transition-state theory on r²SCAN+rVV10 gives the reaction RuO4 → RuO4* (between the inhibitors) at a full inhibitor layer of butanoic acid (bound by nPrCOOH → C4H7O2* + ½ H2; 6.3 per nm²) on Ru(0001) (clean surface) (at a gas pressure of 10 Pa, in a 1.57 nm² simulation cell) (remark: not checked against measurements; from a constrained structure, not a true saddle; the adsorbed precursor is ionized, so this holds only at about one per cell; the inhibitors move aside, over an unknown barrier; the top may be a constrained point on the way into the layer; with estimated vibrations) a log10 of the net rate per site in s⁻¹ at 150 °C, ignoring competing reactions of -21.2, a log10 of the net rate per site in s⁻¹ at 250 °C, ignoring competing reactions of -17.0 and a log10 of the net rate per site in s⁻¹ at 350 °C, ignoring competing reactions of -14.2. transition-state theory on rev-vdW-DF2//r²SCAN+rVV10 gives the reaction O-H* + SiH3Cl → O-SiH3* + HCl on amorphous HfO$_2$ with 6.7 OH per 100 Å² of surface (at a gas pressure of 10 Pa, in a 1.19 nm² simulation cell) (remark: this method missed its lab check on sticking probabilities; a lower path may exist; one patch of a glass that a learned potential made; other bonds change too) an activation energy of the reaction from the adsorbed state, from the local Arrhenius slope at 250 °C of 0.86 eV, a log10(k/s⁻¹) from the adsorbed state at 250 °C of 4.9, a log10 of the back-reaction rate constant in s⁻¹ at 250 °C of 4.0 and a log10 γ (γ = reaction probability per collision) at 250 °C of -8.2. r²SCAN+rVV10 predicts that RuO4 adsorbed on Cu(100) (clean surface) (supercell area of 1.01 nm²) has a difference in cell dipole moment, after minus before adsorption (positive if its positive end points outward) of -0.37 e Å, an adsorption-induced work function change of 0.60 eV, a zero-point energy correction to the adsorption energy of -0.05 eV and a molar entropy of adsorption (harmonic) at 250 °C and 1 bar of -154 J/(mol K). transition-state theory on HSE06-D3(BJ)//r²SCAN+rVV10 gives the reaction Ru(PhEt)(Et-chd·H)* + H2 → Ru(Et-chd·H)(H2)* + PhEt (with the co-reactant's H-H bond parted) on amorphous TiO$_2$ slab with a coverage of 4.1 OH nm⁻², holding the O-Ru(PhEt)(Et-chd·H)* complex from addition of Ru(PhEt)(Et-chd) to O-H* (at a gas pressure of 10 Pa, in a 1.46 nm² simulation cell) (remark: not checked against measurements; a lower path may exist; an approximate top, which may be no true saddle; one patch of a glass that a learned potential made; the precursor's own reaction is doubtful) a log10 of the net rate per site in s⁻¹ at 150 °C, ignoring competing reactions of -9.8, a log10 of the net rate per site in s⁻¹ at 250 °C, ignoring competing reactions of -7.2, a log10 of the net rate per site in s⁻¹ at 350 °C, ignoring competing reactions of -5.3 and a log10 of the net rate per site in s⁻¹ at 450 °C, ignoring competing reactions of -4.0.